We ran HSE06 on r2SCAN+rVV10 geometries on a freestanding (010)-oriented brookite (Pbca) TiO2 film 2 cation layers thick (bare slab, Miller indices for a 9.2 × 5.4 × 5.1 Å cell) (remark: not checked against measurements; the film left that phase as it relaxed, and what it became depends on the search; these methods wrongly put other TiO2 phases below rutile) and found that its total energy referenced to the bulk rutile structure (space group P42/mnm) is 535.6 meV per cation.
When an unsupported (110) film with a thickness of 1.84 nm, made of CuAl2 (copper dialuminide) [I4/mcm, tetragonal] (atomic layers: 17, termination: Al on both faces, as-cut spacing to next Al layer: 1.35 Å, adsorbate: ordered N on top face, coverage: 4.9 atoms/nm²) is calculated with r2SCAN, the N height above the topmost atom of the film is 0.15 Å and the d_min(N_ads–Al) is 1.81 Å.
When the gas-phase silylation reaction Ti(CH3)Cl3 + Si2H6 → Ti(SiH3)Cl3 + SiH3CH3 is calculated with transition-state theory with Eckart tunneling on CCSD(T)//ωB97X-D3(BJ) (remark: not checked against measurements; a lower saddle may exist; its basis overbinds saddles with such heavy atoms, so the barrier is probably too low), the log10 rate constant (cm3 molecule-1 s-1, 100 °C, high-P limit) is -36.8, the log10 rate constant (cm3 molecule-1 s-1, 200 °C, high-P limit) is -32.3, the log10 rate constant (cm3 molecule-1 s-1, 300 °C, high-P limit) is -29.4 and the log10 rate constant (cm3 molecule-1 s-1, 400 °C, high-P limit) is -27.3.
When the reactant complex of the gas-phase protolysis Ir(MeCp)(cod) + HI → Ir(cod)I + MeCpH (singlet; MeCpH: 1-methylcyclopentadiene, cod: 1,5-cyclooctadiene) is calculated with ωB97X-D3(BJ), the H–C distance (bond formed in the reaction) is 2.72 Å and the MBO of the H–C bond that forms in the reaction is 0.00.
When an isolated pair of neutral K and Re atoms (lowest electronic state found, relative to the separate atoms) is calculated with scalar-relativistic r2SCAN (remark: not checked against measurements; lacks spin-orbit coupling, which matters here), the interatomic potential energy U(r) at r = 1 Å is 142.3 eV, the interatomic potential energy U(r) at r = 1.1 Å is 91.18 eV, the interatomic potential energy U(r) at r = 1.2 Å is 59.71 eV, the interatomic potential energy U(r) at r = 1.3 Å is 39.70 eV, the interatomic potential energy U(r) at r = 1.4 Å is 26.38 eV and the interatomic potential energy U(r) at r = 1.5 Å is 17.50 eV.
We ran transition-state theory on ωB97M(2)//PBE0-D3(BJ) on the gas-phase reaction RuCpEt(CO)2 + NH3 → RuCp(NH2)(CO)2 + C2H6 (remark: not checked against measurements; the barrier from the reactants' complex may be much higher) and found that its log10 of the rate per molecule in s⁻¹ at a co-reactant partial pressure of 100 Pa and 200 °C is -25.7, its log10 of the rate per molecule in s⁻¹ at a co-reactant partial pressure of 100 Pa and 300 °C is -20.7 and its log10 of the rate per molecule in s⁻¹ at a co-reactant partial pressure of 100 Pa and 400 °C is -17.2.
When the oxidation of SiH2(SiH3)-SiH3 (a cluster analogue of silicon) at its Si-Si linkage by H2O2 plus NH3 in aqueous media (+3 explicit H2O, [preassociated etchant] = 1 M, stepwise oxidation) is calculated with ωB97M-V/SMD//B3LYP-D4 (remark: this method missed its lab check), the maximum Gibbs energy rise from the reactants or any minimum to a later transition state at 25 °C is 86.0 kJ/mol and the log₁₀(k_TST/s⁻¹) per bond (25 °C, [preassociated etchant] = 1 M) is -2.3.
We ran rev-vdW-DF2 on the surface reaction SiI3_ads → SiI2_ads + I_ads on single-crystal Mo(110) (remark: a reactant or product has no intact minimum; further bonds break past the saddle) and found that its breaking Si-I bond distance at the TS is 3.01 Å, its modulus of the imaginary harmonic frequency of the transition structure on a rigid slab is 12 cm⁻¹, its q_ads(TS), net Bader charge is -0.73 e and its ΔZPE‡ (forward) is 0.00 eV.
When an O atom (bonded to 1 In and 3 Zn; 3.27 Å from the defect) at an O vacancy holding one H (charge -1; as H on metal; the missing O was bonded to 1 In and 3 Zn; nearest metals Zn at 1.5 Å, Zn at 2.0 Å, Zn at 2.1 Å, In at 2.1 Å and In at 3.5 Å) in amorphous In-Zn oxide (In:Zn = 1:3) is calculated with r2SCAN (remark: such values missed their lab check; a learned potential made the glass; it may ionize in a larger cell; metals trap two of the electrons, and in HSE06 such forms are almost never as stable as charge +1), the ¹⁷O QCC (C_Q) is 2.97 MHz and the EFG asymmetry parameter η is 0.89.
We ran r2SCAN on a Zn atom (bonded to 4 O; 3.14 Å from the defect) at an O vacancy holding two H (charge 0; as two H on metals; the missing O was bonded to 2 In and 1 Ga; nearest metals Ga at 1.8 Å, In at 2.1 Å, Zn at 3.0 Å, In at 3.2 Å and Zn at 3.4 Å) in amorphous indium gallium zinc oxide with an atomic ratio of In:Ga:Zn = 5:1:6 (remark: such values missed their lab check; a learned potential made the glass; includes a lasting rearrangement of the glass) and found that its C_Q(⁶⁷Zn) is 18.5 MHz and its EFG asymmetry parameter η is 0.75.
When gaseous MnH(CO)3⁻ (doublet, anion of: tricarbonylhydridomanganese) is calculated with ωB97X-D3(BJ), the manganese–hydrogen distance is 1.663 Å, the shortest centre–ligand Mn–C bond distance is 1.818 Å, the longest Mn(center)–C(ligand) distance is 1.829 Å, the θ_min(C–Mn–C) is 89 °, the max. bond angle C-Mn-C is 177 ° and the smallest angle between Mn–C and Mn–H bonds at the same Mn atom is 91 °.
When detachment of CH2CHCHCH2 from surface-bound Ir(CH2CHCHCH2), with both CH2CHCHCH2 and Ir staying adsorbed, on Ir(111) is calculated with r2SCAN+rVV10//rev-vdW-DF2 (remark: this method puts whole depositions too far uphill), the reaction energy E_rxn, non-interacting separate adsorbates is 0.41 eV.
When the gas-phase ion-pair formation e⁻ + BiMe3 → BiMe2⁺ + CH3⁻ + e⁻ is calculated with r2SCAN-D4//ωB97X-D3(BJ) (remark: not checked against measurements), the reaction threshold energy from thermochemistry at 0 K is 9.36 eV.
When the bcc Mo(110) / δ-Ni2Si(010) junction (from bottom to top, interface supercell of 9:2 surface cells, strain no more than 2.4%, close-packed rows 6° off those of the crystal before) is calculated with r2SCAN (remark: an idealized interface), the interplanar distance across the Mo/Ni2Si interface (Mo lower, Ni2Si upper) is 2.20 Å, the d_min(Mo–Si) across the lower Mo/upper Ni2Si interface is 2.52 Å and the d_min(Mo–Ni) across the lower Mo/upper Ni2Si interface is 2.48 Å.
We ran LAK on r2SCAN geometries on an In atom (bonded to 6 O; 3.63 Å from the defect) at an O vacancy (charge 0; the missing O was bonded to 3 In; nearest metals In at 1.8 Å, In at 2.3 Å, In at 2.3 Å, In at 3.1 Å and In at 3.6 Å) in amorphous indium gallium zinc oxide with an atomic ratio of In:Ga:Zn = 10:1:1 (remark: such values missed their lab check, which had only other elements; a learned potential made the glass; it may ionize in a larger cell) and found that its nuclear quadrupole interaction constant C_Q(¹¹⁵In) is -226 MHz.
We ran r2SCAN+rVV10 on the reaction Si-O + HCl → Si-Cl + H-O of one molecule with one Si-O bond in Si30C10O55H30 supercell representing OSG (SiCOH) with 1 terminal methyl per 3 Si (in the reactant complex for cleavage of one typical Si–O bond (length 1.62 Å, Si–O–Si angle 137°, Si center bound to 4 O, departing O to 2 Si)) (remark: the glass is a bond-switching model) and found that its net Bader charge of the silicon atom under attack is 3.27 e, its Bader charge of the leaving oxygen is -1.64 e, its net Bader charge on the reacting molecule's Cl is -0.38 e and its net Bader charge on the transferring H is 0.36 e.
When B-doped Σ3 (111)[1-10] symmetric tilt grain boundary of fcc Cu (one Cu atom replaced by solute per 0.66 nm² of GB, 2.1 Å from the boundary plane) is calculated with r2SCAN (remark: this method missed its lab check), the ΔE_seg from a bulk Cu interstitial site (negative = attractive) is 0.16 eV.
When the aqueous reaction HF + H8O6Si4 (SMILES O[Si]1(O)O[SiH2]O[SiH2]O[SiH2]O1) → SiF(OH)2(OSiH2OSiH2OSiH2OH) (undissociated solutes at 1 mol L⁻¹ in pure water, no explicit solvent molecules) is calculated with r2SCAN-D4/SMD//B3LYP-D4 (remark: checked against only a few measurements; the continuum hydrates HF too weakly), the ΔG_rxn at 25 °C is -10.5 kJ/mol.
We ran transition-state theory on ωB97M-V//PBE0-D3(BJ) on the gas-phase reaction Ge(iBu)4 → GeH(iBu)3 + Me2C=CH2 (remark: not checked against measurements) and found that its log10 of the high-pressure-limit rate constant in s⁻¹ at 200 °C is -25.4, its log10 of the high-pressure-limit rate constant in s⁻¹ at 300 °C is -18.4 and its log10 of the high-pressure-limit rate constant in s⁻¹ at 400 °C is -13.6.
When a Ga atom (bonded to 5 O; to 4 O without the defect; 2.91 Å from the defect) at interstitial H (charge -1; as H on metal; nearest metals Ga at 1.5 Å, Ga at 1.9 Å, Ga at 2.9 Å, Ga at 3.2 Å and Ga at 3.3 Å) in Ga2O3 (amorphous) is calculated with r2SCAN (remark: such values missed their lab check; a learned potential made the glass; usually not the lowest form at this charge), the ⁷¹Ga C_Q is 11.4 MHz and the EFG asymmetry parameter η is 0.24.
We ran r2SCAN+rVV10 on rev-vdW-DF2 geometries on single Na atom on S-deficient freestanding monolayer 1H-TaS2, one S atom removed from the top surface (remark: this method missed its lab check; noisy, as this method makes the sheet falsely magnetic; a site away from the opening is lower) and found that its binding energy at the most stable site, relative to the free atom (positive = bound) is 2.82 eV and its relative energy of the deepest site (zero: adatom on pristine sheet) is 0.27 eV.
We ran RPBE//r2SCAN+rVV10 on an inhibitor layer of C6H6 (bound by C6H6 → C6H5* + ½ H2) on bare (110) face of tungsten (supercell area of 1.48 nm²) (remark: r2SCAN+rVV10 missed its lab check on layers' densities and losses) and found that its reaction energy per additional molecule on increasing the coverage from 0 to 0.7 nm⁻² is -0.30 eV, its reaction energy per additional molecule on increasing the coverage from 0.7 to 1.3 nm⁻² is -0.24 eV, its reaction energy per additional molecule on increasing the coverage from 1.3 to 2 nm⁻² is -0.23 eV, its reaction energy per additional molecule on increasing the coverage from 2 to 2.7 nm⁻² is 1.34 eV and its reaction energy per additional molecule on increasing the coverage from 2.7 to 3.4 nm⁻² is 1.72 eV.
We ran r2SCAN+rVV10//rev-vdW-DF2 on PF* → F* + P* on the Si-terminated IrSi(011) surface (b < a < c setting) (remark: not checked against measurements) and found that its reaction energy E_rxn, non-interacting separate adsorbates is -1.17 eV.
When H abstraction from adsorbed cyclo[CH(SiH)CHCHCHCH] giving adsorbed cyclo[CH(Si)CHCHCHCH] and adsorbed H on Ru/Si-terminated CsCl-type RuSi(110) is calculated with RPBE//rev-vdW-DF2, the activation energy from the adsorbed reactant is 0.80 eV.